crystal, symmetry, system, theory, remark, result
trigonal InGa2N2As, P3m1, -, MACE-MPA-0 (machine-learned potential), without LO-TO splitting, highest zone-center phonon 543 cm⁻¹
tetragonal ordered Hf0.5Zr0.5O2, P-4m2, -, HSE06@PBE, -, calculated band gap 6.29 eV
MoTe2, -, "sheet, +6% uniaxial strain along a shortest lattice vector", DFT (r2SCAN), doubtful, work function 4.98 eV
cubic lanthanum scandium gallium oxide La2ScGaO6, Fm-3m, -, DFT (r2SCAN), -, calculated band gap 3.58 eV